{"compound": "BaAl2Te2Se2", "space_group": "Pnc2", "method": "DFT-HSE06", "calculated smallest direct gap [eV]": 3.129}
{"compound": "InGa₂Al₂As₅", "space_group": "#119", "system": "uniaxially strained by +1.5% along [110]", "method": "revTPSS", "calculated smallest direct gap [eV]": 0.722}
{"compound": "stannite Ag₂ZnSnS₄", "system": "+1.5% biaxial strain parallel to (001)", "method": "evGW@r2SCAN", "calculated smallest direct gap [eV]": 1.367}
{"compound": "CsGaGeSeS3", "space_group": "P1", "method": "DFT-HSE06", "calculated smallest direct gap [eV]": 2.626}
{"compound": "ZrSn₂S₃Se₃", "space_group": "#156", "system": "+0.5% biaxial strain parallel to (0001)", "method": "HSE06+D3(BJ)", "calculated smallest direct gap [eV]": 1.548, "energy relative to the unstrained cell [meV/atom]": 0.563, "mean in-plane stress, positive in tension [GPa]": 0.777}
{"compound": "SrTiSi2O7", "space_group": "Cmcm", "system": "+1.5% uniaxial strain along [001], other dimensions held", "method": "DFT-PBEsol", "calculated smallest direct gap [eV]": 3.843}
{"compound": "BaSnWO₆", "space_group": "#149", "method": "DD-RSH-CAM", "calculated smallest direct gap [eV]": 5.579}
{"compound": "Bi₄SeTe₅", "space_group": "#12", "method": "DFT-HSE06", "calculated smallest direct gap [eV]": 0.395}
{"compound": "GaPSSe₃", "space_group": "#1", "system": "(001) plane strained biaxially by +1.5%, remaining dimensions unchanged", "method": "HISS", "calculated smallest direct gap [eV]": 3.410}
{"compound": "CsKLiBi", "space_group": "#160", "method": "r2SCAN+rVV10", "calculated smallest direct gap [eV]": 0.329}
{"compound": "HgSb₂Se₂Cl₂", "space_group": "#12", "system": "+1.6% biaxial strain parallel to (001)", "method": "DFT-PBEsol", "calculated smallest direct gap [eV]": 0.766}
{"compound": "CaWO4", "space_group": "I41/a", "system": "+2.25% shear strain between [001] and [110]", "method": "DD-r2SCANH", "calculated smallest direct gap [eV]": 7.024}
{"compound": "HgIn4P4Se", "space_group": "R3m", "method": "DFT-HSE06", "calculated smallest direct gap [eV]": 1.029, "hole mass (harmonic mean over directions) [m_e]": 0.192}
{"compound": "CuAuZnSiSe4", "space_group": "I-4", "method": "DFT-PBEsol", "calculated smallest direct gap [eV]": 0.229}
{"compound": "Al₂TeSe₄", "space_group": "#87", "method": "TASK", "calculated smallest direct gap [eV]": 2.468}
{"compound": "ScNiAs", "space_group": "#216", "method": "LDA (VWN)", "calculated smallest direct gap [eV]": 1.227}